At the N12-SX level, trigonal MgHg₅S₂Te₄ (space group P3m1, no. 156) (ε_biax = +2.4% in the (0001) plane, all other strains zero) shows a theoretical energy gap of 0.00 eV.
According to MACE-MPA-0+D3(BJ) (machine-learned potential), triclinic C₅H₉NSe₃S (space group P1, no. 1) (remark: without LO-TO splitting) has a highest phonon wavenumber at q = 0 (without LO–TO splitting) of 3054 cm-1.
According to r²SCAN, ZrW2TiC4 (space group C2/m) (+2.4% biaxial strain in the (001) plane) has a mean atomic volume of 11.3 Å^3/atom.
According to r²SCAN, tetragonal intermetallic Mg₃Lu₄Al (space group P4/mmm, no. 123) (lattice fixed to that of Mg₃Sc₄Al) has a K0 of 74 GPa.
At the PBEsol level, tetragonal Cs₂SnClBr₅ (space group I4mm, no. 107) shows an E_f of -1.44 eV atom⁻¹.
According to PBEsol, tetragonal MgIn₂SiN₄ (space group I4̄2m, no. 121) (+2.4% (001) biaxial strain) has a mean atomic volume of 13.1 Å^3/atom.
According to optB88-vdW, CClN (space group P4/nmm) has a CBM effective mass of 0.82 m_0.
At the r²SCAN level, tetragonal intermetallic Pd₈CuNiIn₆ (space group I4/mmm, no. 139) shows a density of states within about 0.4 eV of the Fermi energy of 0.462 states/eV per atom.
According to MACE-MPA-0 (machine-learned potential), hcp Cu (space group P6₃/mmc, no. 194) (remark: without LO-TO splitting) has a highest phonon wavenumber at q = 0 (without LO–TO splitting) of 236 cm-1.
According to SevenNet-0 (machine-learned potential), rhombohedral PrAuO₃ (praseodymium gold oxide) (space group R3̄c, no. 167) has an E_f of -1.59 eV atom⁻¹.
At the WC level, Mn3Co3Ni2 (space group Immm) shows a net magnetization of 1.58 μ_B/atom.
According to rVV10, As2TeSeBr2 (space group Pm) (Pm order with 62% unlike pairs) has a mean atomic volume of 30.0 Å^3/atom.
According to vdW-DF3-opt1, Hf2Ge (space group I4/mcm) (+3% uniaxial strain along [110]) has a mean atomic volume of 19.0 Å^3/atom.
According to PBE0-1/3+SOC, tetragonal Rb₂I₃BrF₂ (space group I4mm, no. 107) has a theoretical energy gap of 3.43 eV.
At the HSEsol level, monoclinic In₃Ga₃AsN₅ (space group Pm, no. 6) shows a theoretical smallest direct gap of 1.100 eV.
At the PBEsol level, Zn4SSe2Te (space group Pmm2) (remark: doubtful: the k-mesh, or the interpolation on it, may be too coarse) shows a static dielectric constant of 10.7.